collision-limit rate theory on PBE0-D3(BJ)//ωB97X-D3(BJ) predicts that the exchange reaction NbI$_5$(g) + BH$_3$(g) → NbHI$_4$(g) + BH$_2$I(g) (remark: not checked against measurements; no saddle was found, and the real rate may be far lower; one step's saddle wasn't found in DFT) has an upper bound on log10(k$_∞$/cm³ molecule⁻¹ s⁻¹) at 100 °C of -9.5, an upper bound on log10(k$_∞$/cm³ molecule⁻¹ s⁻¹) at 200 °C of -9.4, an upper bound on log10(k$_∞$/cm³ molecule⁻¹ s⁻¹) at 300 °C of -9.3 and an upper bound on log10(k$_∞$/cm³ molecule⁻¹ s⁻¹) at 400 °C of -9.2.

collision theory for hard spheres 5 Å across gives the gas-phase ligand exchange TaF5 + AlH3 → TaHF4 + AlH2F (remark: not checked against measurements; no saddle was found, and the real rate may be far lower; the pair may be trapped as a complex) an upper bound on log10(k$_∞$/cm³ molecule⁻¹ s⁻¹) at 100 °C of -9.4, an upper bound on log10(k$_∞$/cm³ molecule⁻¹ s⁻¹) at 200 °C of -9.3, an upper bound on log10(k$_∞$/cm³ molecule⁻¹ s⁻¹) at 300 °C of -9.3 and an upper bound on log10(k$_∞$/cm³ molecule⁻¹ s⁻¹) at 400 °C of -9.2.

collision-limit rate theory on ωB97M-V//ωB97X-D3(BJ) gives the gas-phase proton-transfer reaction MoO$_2$F$_2$ + HCOOH → MoO$_2$(HCOO)F + HF (remark: this method missed its lab check on rates; no saddle was found, and the real rate may be far lower; a second search found a slower path, over a saddle) an upper bound on log10(k$_∞$/cm³ molecule⁻¹ s⁻¹) at 100 °C of -13.0, an upper bound on log10(k$_∞$/cm³ molecule⁻¹ s⁻¹) at 200 °C of -12.5, an upper bound on log10(k$_∞$/cm³ molecule⁻¹ s⁻¹) at 300 °C of -12.1 and an upper bound on log10(k$_∞$/cm³ molecule⁻¹ s⁻¹) at 400 °C of -11.8.

collision theory for hard spheres 5 Å across gives the gas-phase oxidative addition Ru(CH3)Cp(CO) + HI → RuH(CH3)CpI(CO) (remark: not checked against measurements; no saddle was found, and the real rate may be far lower; may be far slower at low pressure) an upper bound on log10(k$_∞$/cm³ molecule⁻¹ s⁻¹) at 100 °C of -9.6, an upper bound on log10(k$_∞$/cm³ molecule⁻¹ s⁻¹) at 200 °C of -9.6, an upper bound on log10(k$_∞$/cm³ molecule⁻¹ s⁻¹) at 300 °C of -9.5 and an upper bound on log10(k$_∞$/cm³ molecule⁻¹ s⁻¹) at 400 °C of -9.5.

collision-limit rate theory on ωB97M-V//ωB97X-D3(BJ) gives the gas-phase ligand exchange Sc(MeCp)3 + AlH3 → ScH(MeCp)2 + AlH2(MeCp) (remark: not checked against measurements; no saddle was found, and the real rate may be far lower; the pair may be trapped as a complex) an upper bound on log10(k$_∞$/cm³ molecule⁻¹ s⁻¹) at 100 °C of -9.6, an upper bound on log10(k$_∞$/cm³ molecule⁻¹ s⁻¹) at 200 °C of -9.4, an upper bound on log10(k$_∞$/cm³ molecule⁻¹ s⁻¹) at 300 °C of -9.3 and an upper bound on log10(k$_∞$/cm³ molecule⁻¹ s⁻¹) at 400 °C of -9.3.

collision theory for hard spheres 5 Å across gives the gas-phase insertion pathway from MoO$_2$Cl$_2$ + SiH$_2$ to MoO$_2$(SiH$_2$Cl)Cl (remark: not checked against measurements; no saddle was found, and the real rate may be far lower; one step's saddle wasn't found in DFT; may be far slower at low pressure) an upper bound on log10(k$_∞$/cm³ molecule⁻¹ s⁻¹) at 100 °C of -9.4, an upper bound on log10(k$_∞$/cm³ molecule⁻¹ s⁻¹) at 200 °C of -9.3, an upper bound on log10(k$_∞$/cm³ molecule⁻¹ s⁻¹) at 300 °C of -9.3 and an upper bound on log10(k$_∞$/cm³ molecule⁻¹ s⁻¹) at 400 °C of -9.2.

collision-limit rate theory on CCSD(T)//ωB97X-D3(BJ) gives the exchange reaction NbF$_5$(g) + BH$_3$(g) → NbHF$_4$(g) + BH$_2$F(g) (remark: not checked against measurements; no saddle was found, and the real rate may be far lower) an upper bound on log10(k$_∞$/cm³ molecule⁻¹ s⁻¹) at 100 °C of -9.9, an upper bound on log10(k$_∞$/cm³ molecule⁻¹ s⁻¹) at 200 °C of -9.6, an upper bound on log10(k$_∞$/cm³ molecule⁻¹ s⁻¹) at 300 °C of -9.4 and an upper bound on log10(k$_∞$/cm³ molecule⁻¹ s⁻¹) at 400 °C of -9.3.

collision-limit rate theory on r²SCAN-D4//ωB97X-D3(BJ) gives the gas-phase protolysis ScCl3 + CH3CH(CH3)OH → Sc(CH3CH(CH3)O)Cl2 + HCl (remark: the same calculation in ωB97M-V missed its lab check on rates; no saddle was found, and the real rate may be far lower; the pair may be trapped as a complex) an upper bound on log10(k$_∞$/cm³ molecule⁻¹ s⁻¹) at 100 °C of -11.6, an upper bound on log10(k$_∞$/cm³ molecule⁻¹ s⁻¹) at 200 °C of -11.3, an upper bound on log10(k$_∞$/cm³ molecule⁻¹ s⁻¹) at 300 °C of -11.2 and an upper bound on log10(k$_∞$/cm³ molecule⁻¹ s⁻¹) at 400 °C of -11.0.

collision theory for hard spheres 5 Å across predicts that the gas-phase insertion pathway from NiCl$_2$ + SiH$_2$ to Ni(SiH$_2$Cl)Cl (remark: not checked against measurements; no saddle was found, and the real rate may be far lower; needs a change of spin, so may be far slower; may be far slower at low pressure) has an upper limit of log10 of the reaction rate constant in cm³ per molecule per second (S = 1 pathway, 100 °C, P → ∞) of -9.4, an upper limit of log10 of the reaction rate constant in cm³ per molecule per second (S = 1 pathway, 200 °C, P → ∞) of -9.3, an upper limit of log10 of the reaction rate constant in cm³ per molecule per second (S = 1 pathway, 300 °C, P → ∞) of -9.3 and an upper limit of log10 of the reaction rate constant in cm³ per molecule per second (S = 1 pathway, 400 °C, P → ∞) of -9.2.

collision-limit rate theory on r²SCAN-D4//ωB97X-D3(BJ) predicts that the gas-phase protolysis Ni(tmeda)Cl2 + CH3OH → Ni(tmeda)(CH3O)Cl + HCl (tmeda: tetramethylethylenediamine) (remark: the same calculation in ωB97M-V missed its lab check on rates; no saddle was found, and the real rate may be far lower) has an upper bound on log10(k$_∞$/cm³ molecule⁻¹ s⁻¹) at 100 °C of -23.5, an upper bound on log10(k$_∞$/cm³ molecule⁻¹ s⁻¹) at 200 °C of -20.6, an upper bound on log10(k$_∞$/cm³ molecule⁻¹ s⁻¹) at 300 °C of -18.8 and an upper bound on log10(k$_∞$/cm³ molecule⁻¹ s⁻¹) at 400 °C of -17.5.

collision-limit rate theory on PBE0-D3(BJ)//ωB97X-D3(BJ) gives the gas-phase ligand exchange via proton transfer RhCl(CO)$_2$ + (CH$_3$)$_3$CNH$_2$ → Rh((CH$_3$)$_3$CNH)(CO)$_2$ + HCl (remark: the same calculation in ωB97M-V missed its lab check on rates; no saddle was found, and the real rate may be far lower; the pair may be trapped as a complex) an upper bound on log10(k$_∞$/cm³ molecule⁻¹ s⁻¹) at 100 °C of -20.4, an upper bound on log10(k$_∞$/cm³ molecule⁻¹ s⁻¹) at 200 °C of -18.5, an upper bound on log10(k$_∞$/cm³ molecule⁻¹ s⁻¹) at 300 °C of -17.2 and an upper bound on log10(k$_∞$/cm³ molecule⁻¹ s⁻¹) at 400 °C of -16.3.

collision-limit rate theory on PW6B95-D3(BJ)//ωB97X-D3(BJ) gives the gas-phase ligand exchange MoOF4 + Al(CH3)2Cl → MoOClF3 + Al(CH3)2F (remark: not checked against measurements; no saddle was found, and the real rate may be far lower) an upper bound on log10(k$_∞$/cm³ molecule⁻¹ s⁻¹) at 100 °C of -9.6, an upper bound on log10(k$_∞$/cm³ molecule⁻¹ s⁻¹) at 200 °C of -9.5, an upper bound on log10(k$_∞$/cm³ molecule⁻¹ s⁻¹) at 300 °C of -9.5 and an upper bound on log10(k$_∞$/cm³ molecule⁻¹ s⁻¹) at 400 °C of -9.4.